Calculated properties

r²SCAN+rVV10 run on orthorhombic barium cuprate (BaCuO₂) in Cmmm, uniaxial strain ε = -0.8% along [010] finished: strain-induced change in total energy = 0.705 meV atom⁻¹, uniaxial normal stress (compression negative) = -1.880 GPa
MACE-MPA-0 (machine-learned potential) run on beta-tin(II) sulfide in Cmcm, (010) in-plane biaxial strain of -1% finished: strain-induced change in total energy = 1.449 meV atom⁻¹, mean biaxial stress (tension positive) = -0.911 GPa
HSE06+D3(BJ) run on monoclinic C₁₀H₄Bi₂S₂ in P2₁/c, +2% biaxial strain in (001), no Poisson relaxation finished: strain-induced change in total energy = 2.559 meV atom⁻¹, mean biaxial stress (tension positive) = 1.401 GPa
DFT (PBEsol) run on hexagonal germanium oxide, uniaxial strain ε = +1.5% along [11̄00] finished: strain-induced change in total energy = 0.285 meV atom⁻¹, uniaxial normal stress (compression negative) = 0.652 GPa